{"compound": "CaMn3GaGe", "space_group": "P-6m2", "method": "r²SCAN", "shear modulus [GPa]": 52, "Young's modulus [GPa]": 123}
{"compound": "Al2IrO6", "space_group": "P42/mnm, #136", "method": "r²SCAN", "shear modulus [GPa]": 129, "Young's modulus [GPa]": 329}
{"compound": "Mg2(CH2O2N)(BO3)", "space_group": "C2, #5", "method": "r²SCAN+rVV10", "shear modulus [GPa]": 17, "Young's modulus [GPa]": 44}
{"compound": "BaAl2S4", "space_group": "I422, #97", "method": "r²SCAN", "shear modulus [GPa]": 21, "Young's modulus [GPa]": 54}